Calculated properties

Calculations on a (01-12) slab of Ti3CrCo6Si2 [P3m1, no. 156] with DFT-r2SCAN yield an E_surf of 2.50 J/m2.